DFT results

At the transition-state theory on r2SCAN+rVV10 (no better than guessing on published processes) level, the initial uptake of tricarbonyl(trimethylenemethane)ruthenium after the inhibitor trimethoxy(propyl)silane (100 Pa; a layer with a one-molecule gap in each cell wherever it stays) on TiN(111) having a complete layer of O at the next N positions with H on one O in three, as against amorphous SiO2 with 4.1 OH/nm² (P_prec = 10 Pa) (remark: this method missed its lab check on sticking probabilities; first steps on ideal surfaces, not a film's selectivity; one patch of a glass that a learned potential made; the limits are for a further step that takes 1 s or no time; the reference surface relaxed to a lower form; the slab has a lower form; this approach missed its lab check on selectivity; uptake on oxidised TiN is rough) shows a log₁₀ of uptake rate on oxidized TiN over SiO2 (lower limit, 150 °C) of -3.0, a log₁₀ of uptake rate on oxidized TiN over SiO2 (lower limit, 250 °C) of -4.8, a log₁₀ of uptake rate on oxidized TiN over SiO2 (lower limit, 350 °C) of -6.2, an upper limit of the common logarithm of the ratio of the uptake rate on oxidized TiN to that on SiO2 at 150 °C of 7.1, an upper limit of the common logarithm of the ratio of the uptake rate on oxidized TiN to that on SiO2 at 250 °C of 7.5 and an upper limit of the common logarithm of the ratio of the uptake rate on oxidized TiN to that on SiO2 at 350 °C of -1.4.